DFT results

HSE06+SOC gives Se for Ge in plane 4 (site 5, with 2 Ge and 2 Si as neighbours) at a contact of amorphous Ti0.50(Si,Ge)0.50 on Si0.5Ge0.5, wide sample 4 a segregation energy from the bulk of -1.38 eV and a shift of the electron barrier of -0.230 eV.